{"compound": "HgCd2Mg3Se6", "space_group": "P3m1, trigonal", "system": "in the Mg3Cd2HgS6 lattice", "method": "B3LYP", "calculated smallest direct gap [eV]": 2.196}
{"compound": "MoYN3", "space_group": "Ama2, orthorhombic", "system": "(010)-plane biaxial strain: +1.5%, cell clamped out of plane", "method": "MN15", "calculated smallest direct gap [eV]": 3.965}
{"compound": "In2PAs", "space_group": "R-3m", "method": "DFT-r2SCAN", "calculated smallest direct gap [eV]": 0.497}
{"compound": "TiSiC2", "space_group": "R3m, rhombohedral", "method": "HISS", "calculated smallest direct gap [eV]": 2.293, "hole mass (harmonic mean over directions) [m_e]": 0.713, "shear modulus (Hill average) [GPa]": 85.43, "Young's modulus (Hill average) [GPa]": 225.7, "elastic constant C11 [GPa]": 393.5, "elastic constant C12 [GPa]": 122.1}
{"compound": "CdZn5Te6", "space_group": "P-4m2", "method": "DFT-r2SCAN", "calculated smallest direct gap [eV]": 1.610}
{"compound": "HgLiBr3", "space_group": "C2/m, monoclinic", "system": "(001)-plane biaxial strain: +0.5%", "method": "r2SCAN+D3(BJ)", "calculated smallest direct gap [eV]": 2.298}
{"compound": "AsO2", "space_group": "C2/c, monoclinic", "method": "DD-RSH-CAM", "calculated smallest direct gap [eV]": 4.287}
{"compound": "InGa3AsSb2P", "space_group": "Pm, monoclinic", "method": "DFT-HSE06", "calculated smallest direct gap [eV]": 0.638}
{"compound": "HfIn2N2", "space_group": "R-3m, rhombohedral", "method": "HSE06+D3(BJ)", "remark": "doubtful: the k-points may have missed a band edge, or a crossing of bands", "calculated smallest direct gap [eV]": 0.395}
{"compound": "MgBeGeSiAs4", "space_group": "I-4", "method": "HSE03", "calculated smallest direct gap [eV]": 1.683}
{"compound": "PbCd3Se4", "space_group": "R3m, rhombohedral", "system": "in the Cd3HgSe4 lattice", "method": "mBEEF", "calculated smallest direct gap [eV]": 1.761}
{"compound": "Ag2CdGeS4", "space_group": "I-4", "system": "+2.25% biaxial strain in the (001) plane", "method": "LMBJ", "calculated smallest direct gap [eV]": 2.000, "measured": "unstrained Ag2CdGeS4 (orthorhombic, Pna2_1, Pna21): band gap = 2.32 eV"}